When Hg1 Mg1 Te2 in R3m is calculated with DD-RSH-CAM with spin-orbit coupling, the computed excess of the least direct gap over the band gap by DD-RSH-CAM is 0.00 eV.
We ran DD-RSH-CAM with spin-orbit coupling on Ba1 Po1 in Fm-3m and found that its computed excess of the least direct gap over the band gap by DD-RSH-CAM is 0.56 eV.
We ran DD-RSH-CAM with spin-orbit coupling on MgZn3O4 in Cm and found that its computed excess of the least direct gap over the band gap by DD-RSH-CAM is 0.00 eV.
We ran DD-RSH-CAM with spin-orbit coupling on Cd1 Hg1 Mg2 Se4 in I-42m and found that its computed excess of the least direct gap over the band gap by DD-RSH-CAM is 0.00 eV.
When Cd2Si2AsP3 in C2 is calculated with DD-RSH-CAM with spin-orbit coupling, the computed excess of the least direct gap over the band gap by DD-RSH-CAM is 0.00 eV.
When O15 Pb5 Ti3 Zr2 in Pmm2 is calculated with DD-RSH-CAM with spin-orbit coupling, the computed excess of the least direct gap over the band gap by DD-RSH-CAM is 0.53 eV.
We ran DD-RSH-CAM with spin-orbit coupling on tetragonal AgInSe2 and found that its computed excess of the least direct gap over the band gap by DD-RSH-CAM is 0.00 eV.
When Mg1 O2 Zn1 in P3m1 is calculated with DD-RSH-CAM with spin-orbit coupling, the computed excess of the least direct gap over the band gap by DD-RSH-CAM is 0.00 eV.
We ran DD-RSH-CAM with spin-orbit coupling on Mg1 Te4 Y2 in Fd-3m and found that its computed excess of the least direct gap over the band gap by DD-RSH-CAM is 0.00 eV.
We ran DD-RSH-CAM with spin-orbit coupling on Ga5 P3 Se3 in Pmm2 and found that its computed excess of the least direct gap over the band gap by DD-RSH-CAM is 0.11 eV.
We ran DD-RSH-CAM with spin-orbit coupling on Mg3TeSe2 in Cc and found that its computed excess of the least direct gap over the band gap by DD-RSH-CAM is 0.00 eV.
When hexagonal perovskite Ba5Ta4O15 is calculated with DD-RSH-CAM with spin-orbit coupling, the computed excess of the least direct gap over the band gap by DD-RSH-CAM is 0.01 eV.